Calculations on the intermediate in the aqueous oxidation of the Ge-Ge bond of GeHF2-GeH3 (a cluster model of germanium) by HO2⁻ (3 further explicit waters, etchant at 1 mol/L, multistep oxidation; at this point: adduct) with B3LYP-D4/C-PCM yield a Ge-Ge distance (bond to the leaving group) of 2.431 Å, a Ge-O distance (new bond) of 1.888 Å and an angle between the new bond and the bond to the leaving group of 115 degrees.
Calculations on the first transition state in the aqueous cleavage of the Ge-Ge bond of GeH(OH)2-GeH3 (a cluster model of germanium) by OH⁻ (3 further explicit waters, etchant at 1 mol/L, associative path; at this point: Ge-O forms) with B3LYP-D4/C-PCM yield a Ge-Ge distance (bond to the leaving group) of 2.439 Å, a magnitude of the imaginary frequency of 104 cm-1, a Ge-O distance (forming bond) of 3.266 Å and an angle between the forming bond and the bond to the leaving group of 75 degrees.
Calculations on the second transition state in the aqueous cleavage of the Ge-Ge bond of GeH(GeH3)F-GeH3 (a cluster model of germanium) by water (3 further explicit waters, in pure water, associative path; at this point: Ge-Ge breaks and H transfer) with B3LYP-D4/C-PCM yield a Ge-Ge distance (bond to the leaving group) of 3.365 Å and a magnitude of the imaginary frequency of 323 cm-1.
With B3LYP-D4/C-PCM, we obtain for the transition state in the aqueous oxidation of the Ge-Ge bond of GeH(SiH3)2-GeH3 (a cluster model of SiGe) by H2O2 (3 further explicit waters, etchant at 1 mol/L, one-step oxidation; at this point: 2 Ge-O bonds form, Ge-Ge breaks, O-O breaks and 4 H transfers) a Ge-Ge distance (bond to the leaving group) of 2.633 Å, a magnitude of the imaginary frequency of 554 cm-1, a Ge-O distance (forming bond) of 2.517 Å and an angle between the forming bond and the bond to the leaving group of 52 degrees.
With B3LYP-D4/C-PCM, we obtain for the intermediate in the aqueous cleavage of the Ge-Ge bond of GeH3-GeH3 (a cluster model of germanium) by OH⁻ (3 further explicit waters, etchant at 1 mol/L, direct path with no adduct; at this point: with the bond broken and a new group on the center) a Ge-Ge distance (bond to the leaving group) of 4.542 Å, a Ge-O distance (new bond) of 1.827 Å and an angle between the new bond and the bond to the leaving group of 39 degrees.
Calculations on the second transition state in the aqueous cleavage of the Ge-Ge bond of Ge(GeH3)F2-GeH3 (a cluster model of germanium) by water (3 further explicit waters, in pure water, direct path with no adduct; at this point: H transfer) with B3LYP-D4/C-PCM yield a Ge-Ge distance (bond to the leaving group) of 4.325 Å and a magnitude of the imaginary frequency of 719 cm-1.